At the LAK on r2SCAN geometries level, an In atom (bonded to 6 O; 3.97 Å from the defect) at an O vacancy holding one H (charge -1; as H on metal; the missing O was bonded to 2 Ga and 1 Zn; nearest metals Ga at 1.9 Å, Zn at 2.5 Å, Ga at 2.9 Å, Ga at 3.1 Å and In at 3.6 Å) in amorphous InGaZnO4 (remark: such values missed their lab check, which had only other elements; a learned potential made the glass; metals trap two of the electrons, and in HSE06 such forms are almost never as stable as charge +1; includes a lasting rearrangement of the glass) shows a quadrupole coupling C_Q of ¹¹⁵In of 191 MHz.